First-principles data

We ran RPBE//rev-vdW-DF2 on the decomposition of chemisorbed or physisorbed CH₃CNCH to surface-bound CH₂CNCH and H on Co/Si-terminated CoSi₂(110) (remark: not checked against measurements) and found that its ΔE_r (each adsorbed species calculated separately) is 0.56 eV.